First-principles data

Crystal & Case & Theory & Remark & Adsorption energy penalty vs. the clean surface (positive = weaker binding) [eV] \\
\hline
MoOCl$_{4}$ on Cl-precovered Mo(110) (8.0 Cl/nm²) & lateral cell area: 1.12 nm² & rev-vdW-DF2 & this method missed its lab check on clean surfaces; the layer rearranges into a higher form than its reference, and a lower one may exist; an adsorbed state may be short-lived; it may split as it lands; it binds differently on the clean surface & 4.74 \\
adsorbed CO$_{2}$ on Ru(0001) with preadsorbed CO at 9.8 per nm² & lateral cell area: 1.02 nm² & RPBE//rev-vdW-DF2 & the same calculation in rev-vdW-DF2 missed its lab check on clean surfaces; it binds differently on the clean surface & -0.10 \\